1. F8 Gd1 Li2 Sc1 (I4̄): r2SCAN shifted to the HSE06 gap E_onset (direct absorption, α = 1/μm) 9.06 eV, computed absorption onset relative to the band gap 0.23 eV, E_onset (direct absorption, α = 10/μm) 9.20 eV, absorption coefficient at 589 nm from direct transitions 0.00 per μm, ideal PCE at 0.5 μm absorber thickness (direct transitions only) 0.0 %
2. SrMg2 (Imma): DFT-r2SCAN width of the photon-energy range with hyperbolic dispersion 0.00 eV, avg. Im ε_inter for λ from 800 to 2500 nm 39
3. C15 Pr12 Re5 (P6̄2m): DFT-r2SCAN volume 18.0 Å³ per atom
4. CaNi4Sb12 (Im-3): DFT-r2SCAN unscreened Drude plasma frequency ħω_p 3.49 eV, lowest bulk plasmon energy 15.73 eV, localized surface plasmon resonance quality factor −ε_1/ε_2 at 633 nm 0.06, solar absorptivity of the opaque material 37 %, daylight transmittance of a 10 nm film 18 %, avg. Im ε_inter for λ from 800 to 2500 nm 44
5. C₁₈H₁₆FNO₂ (P2₁): r2SCAN+rVV10 electron occupation of the 2p subshell per nitrogen atom 3.9, normalized first moment of the occupied N 2p projected density of states about the VBM -7.15 eV, electron occupation of the 2p subshell per fluorine atom 5.2, normalized first moment of the occupied F 2p projected density of states about the VBM -5.97 eV
6. Hf5TaRu6 (Immm), 99Ru Mössbauer spectrum: DFT-r2SCAN site-averaged isomer shift δ_IS (rel. to Ru metal) -0.09 mm/s
7. Mg1 P1 Rh2 (Pnma): DFT-r2SCAN Bader partial charge averaged over Mg sites 1.63 e, Bader partial charge averaged over Rh sites -0.59 e, Bader partial charge averaged over P sites -0.44 e
8. Hf4InSiC2 (P-6m2): DFT-r2SCAN Bader partial charge averaged over Hf sites 1.67 e, Bader partial charge averaged over In sites -0.94 e, Bader partial charge averaged over Si sites -1.22 e, Bader partial charge averaged over C sites -2.25 e
9. C4H12Mo5N2O16 (C2/c): r2SCAN+U+rVV10 EFG tensor eigenvalue V_zz for N -2.99 ×10²¹ V/m², EFG asymmetry parameter η at the N site 0.89, magnitude of e²qQ/h at the N site 1.48 MHz, highest ν_NQR(N) 1.44 MHz
10. Mg1 N1 Sc1 Ti2 (P4/mmm): DFT-r2SCAN magnitude of e²qQ/h at the Mg site 0.406 MHz, highest ν_NQR(Mg) 0.117 MHz, EFG tensor eigenvalue V_zz for Ti -8.21 ×10²¹ V/m², EFG asymmetry parameter η at the Ti site 0.32, magnitude of e²qQ/h at the Ti site 49.0 MHz, highest ν_NQR(Ti) 10.4 MHz
11. Ba2 In1 Se4 (P1̄): DFT-HSE06 computed minimum direct energy gap 1.99 eV, computed band-gap energy (incl. SOC) 1.96 eV
12. Fr3BiF8 (P63mc): DFT-r2SCAN Bader partial charge averaged over Fr sites 0.95 e, Bader partial charge averaged over Bi sites 3.00 e, Bader partial charge averaged over F sites -0.73 e
13. Cl2 K2 O1 Rb2 (I4/mmm): r2SCAN+rVV10 effective mass of holes in the a–b plane 1.2 mₑ
14. VMoNi (P4/nmm): DFT-r2SCAN volume 13.1 Å³ per atom
15. C₁₃H₁₀Br₂N₂O (C2/c): r2SCAN + SOC magnitude of the valence-band spin splitting 0.00 meV, linear-in-k valence-band spin-splitting parameter 0.00 eV Å, spin-splitting energy ΔE (CB) 0.00 meV, spin-splitting coefficient α_CB 0.00 eV Å
16. TlSr2MnO5 (P4/mmm): r2SCAN+U EFG tensor eigenvalue V_zz for Mn 3.39 ×10²¹ V/m², EFG asymmetry parameter η at the Mn site 0.00, magnitude of e²qQ/h at the Mn site 27.1 MHz, highest ν_NQR(Mn) 8.12 MHz
17. La3WO6Cl3 (P63/m): DFT-r2SCAN Bader partial charge averaged over La sites 2.21 e, Bader partial charge averaged over W sites 3.07 e, Bader partial charge averaged over O sites -1.24 e, Bader partial charge averaged over Cl sites -0.75 e
18. TaNbWMo3 (P21/m): DFT-r2SCAN reflectance at 450 nm 58 %, reflectance at 550 nm 57 %, reflectance at 633 nm 60 %, reflectance at 650 nm 61 %
19. Ag5 Cl12 Mn2 (C2/m): r2SCAN+U average Bader volume per Ag atom 19.1 Å³, average Bader volume per Mn atom 11.1 Å³, average Bader volume per Cl atom 27.7 Å³
20. La2Pt4ZnAl3 (P-4m2): DFT-r2SCAN electron occupation of the 3d subshell per zinc atom 9.9, occupied Zn 3d band center relative to the Fermi level -7.38 eV, electron occupation of the 3p subshell per aluminum atom 2.1, occupied Al 3p band center relative to the Fermi level -3.25 eV
21. O6 Pt1 Rh1 Sb1 (P3̄1c): r2SCAN shifted to the HSE06 gap ordinary-ray index of refraction at a wavelength of 589 nm 2.81, refractive index n_c at 589 nm 2.69
22. Cr1 Pt1 Ru1 W1 (Pmmm): DFT-r2SCAN Bader partial charge averaged over W sites 0.77 e, Bader partial charge averaged over Cr sites 0.85 e, Bader partial charge averaged over Ru sites -0.41 e, Bader partial charge averaged over Pt sites -1.20 e
23. GdCoRu (Imma): DFT-r2SCAN computed energy gap 0.00 eV
24. SrEuSi2N4 (I-4): DFT-HSE06 computed minimum direct energy gap 3.18 eV
25. MgCd2Se2S (Cmc21): DFT-HSE06 computed minimum direct energy gap 2.46 eV, computed band-gap energy (incl. SOC) 2.38 eV
26. Zr8NiCu3 (P4/mmm): DFT-r2SCAN DOS at the Fermi level 0.52 per eV per atom
27. Ir1 O16 Ru7 (Immm): DFT-r2SCAN site-projected magnetic moment of Ir -0.21 μ_B
28. Ag2 Ba1 Se3 Si1 Te1 (P1): r2SCAN + SOC magnitude of the valence-band spin splitting 0.00 meV, linear-in-k valence-band spin-splitting parameter 0.10 eV Å, spin-splitting energy ΔE (CB) 0.00 meV, spin-splitting coefficient α_CB 0.09 eV Å
29. C₆H₁₈N₄O₄ (P2₁/c): r2SCAN+rVV10 computed minimum direct energy gap 5.99 eV
30. Ca1 Cu3 Mn3 O12 Ru1 (R3̄): r2SCAN+U magnetization M 0.49 μB/atom
31. Fr3 H7 W1 (Fmm2): DFT-r2SCAN Pugh's ratio B/G 2.30, speed of longitudinal sound waves 2.24 km s⁻¹, transverse speed of sound 1.18 km s⁻¹, average elastic wave velocity v_m 1.31 km s⁻¹, θ_Debye 144 K, κ_ph,min 0.35 W/(m·K)
32. ordered Mg₀.₅Zn₀.₅Ru (P4mm): DFT-r2SCAN avg. Im ε_inter for λ from 800 to 2500 nm 24